Formula & Symmetry & Method & Total magnetic moment per atom [Bohr magnetons per atom] \\
\hline
LiIr$_{2}$B (lithium iridium boride) & P6$_{3}$/mmc, #194 & DFT-r2SCAN & 0.00 \\